First-principles data

[HSE06] interstitial O near the interface of amorphous La2O3 on amorphous SiO2, 1.8 Å into the amorphous La2O3 from interface 1, bonded to 4 La at charge +2, bonded to 4 La at charge -2 (remark: one site in one model; a metastable level; the defect moves or rebonds away from this site; not converged with the cell's size; this method missed its lab check): defect level (+1/0) above EV of a-La2O3 = 0.83 eV, (+1/0) charge transition level below the CBM of amorphous La2O3 = 3.90 eV, defect level (+1/0) above EV of a-SiO2 = 2.91 eV, (+1/0) charge transition level below the CBM of amorphous SiO2 = 4.56 eV